Computed values

Within rev-vdW-DF2, (CH3)3CNH2 adsorbed on Mo(110) precovered with 1.7 C6H6 per nm² (1.75 nm² cell) is found to have an adsorbate net charge from Bader charge analysis of -0.04 e, an adsorption-induced work function change of -0.38 eV and a highest harmonic vibrational frequency of the adsorbate of 3315 1/cm.
the SiCl$_{2}$SiCl$_{3}$–TiSi$_{2}$(131) adsorption system (Strukturbericht C54 substrate, Si/Ti termination, Miller indices in the a < b < c setting) was studied in rev-vdW-DF2 (remark: some starts fell apart, so it may be short-lived), where its adsorbate net charge from Bader charge analysis equals -0.82 e, its ΔΦ (after minus before adsorption) at one adsorbate per 1.11 nm² equals 0.59 eV and its highest harmonic vibrational frequency of the adsorbate equals 548 1/cm.
Within rev-vdW-DF2, RuH adsorbed on Al/Ru-terminated RuAl(110) is found to have an adsorbate net charge from Bader charge analysis of -0.57 e, a ΔΦ (after minus before adsorption) at one adsorbate per 1.01 nm² of -0.18 eV and a highest harmonic vibrational frequency of the adsorbate of 1795 1/cm.
Ni(iPr-amd) adsorbed on Al-terminated Ni2Al3(10-11) (iPr-amd: N,N'-diisopropylacetamidinate) was studied in rev-vdW-DF2, where its adsorbate net charge from Bader charge analysis equals -2.56 e, its ΔΦ (after minus before adsorption) at one adsorbate per 1.93 nm² equals -0.63 eV and its highest harmonic vibrational frequency of the adsorbate equals 3110 1/cm.
Within rev-vdW-DF2, the H$_{2}$ adsorbate on the Al$_{3}$Sc(111) slab with mixed Al–Sc termination and a pre-existing adlayer of 4.3 N(CH$_{3}$)$_{2}$ units per nm² (1.16 nm² cell) is found to have an adsorbate net charge from Bader charge analysis of -0.14 e, an adsorption-induced work function change of -0.03 eV and a highest harmonic vibrational frequency of the adsorbate of 3485 1/cm.
Within r2SCAN+rVV10, O$_{2}$/monolayer MoSe$_{2}$, freestanding (coverage 0.66 per nm², intact) (remark: at best metastable, as a reacted form is lower in r2SCAN+rVV10) is found to have a Q$_{Bader}$(adsorbate), net of -0.01 e, a change in vacuum level on adsorption of -0.01 eV and an adsorbate magnetic moment, Hirshfeld spin analysis, magnitude of 1.99 μ_B.
hexafluoroacetylacetone (enol) adsorbed on a free monolayer of h-BN (coverage 0.74 per nm², intact) was studied in r2SCAN+rVV10, where its Q$_{Bader}$(adsorbate), net equals -0.04 e and its change in vacuum level on adsorption equals 0.07 eV.
Within rev-vdW-DF2, Pt(CO)/PtSi(011) (b < a < c setting, Si-terminated) with 15.8 Si/nm² preadsorbed (1.58 nm² cell) (remark: the surface itself rearranges; the search may have missed a lower arrangement of the layer) is found to have an adsorbate net charge from Bader charge analysis of -0.99 e, an adsorption-induced work function change of 0.27 eV and a highest harmonic vibrational frequency of the adsorbate of 2004 1/cm.
Within rev-vdW-DF2, CH3CHI adsorbed on Ru(0001) precovered with 9.8 CO per nm² (1.02 nm² cell) (remark: an adsorbed state may be short-lived) is found to have an adsorbate net charge from Bader charge analysis of 0.12 e, an adsorption-induced work function change of -0.66 eV and a highest harmonic vibrational frequency of the adsorbate of 3073 1/cm.
Within rev-vdW-DF2, the H adatom on Ni-precovered, Si-terminated NiSi$_{2}$(111) (13.0 Ni/nm²) (1.15 nm² cell) is found to have an adsorbate net charge from Bader charge analysis of -0.21 e, an adsorption-induced work function change of -0.03 eV and a highest harmonic vibrational frequency of the adsorbate of 1296 1/cm.
EtOH adsorbed on AlN(0001), with three F for every four top Al atoms (coverage 1.00 per nm², intact) was studied in r2SCAN+rVV10 (remark: the slab has an unscreened polarization field; a bond of the surface opens), where its Q$_{Bader}$(adsorbate), net equals 0.02 e and its change in vacuum level on adsorption equals -0.34 eV.
Within rev-vdW-DF2, ring fragment cyclo[CH(SiI)CHCHCHCH] on Ni/Si-terminated NiSi(010), axes b < a < c is found to have an adsorbate net charge from Bader charge analysis of -1.18 e, a ΔΦ (after minus before adsorption) at one adsorbate per 1.16 nm² of -0.36 eV and a highest harmonic vibrational frequency of the adsorbate of 3093 1/cm.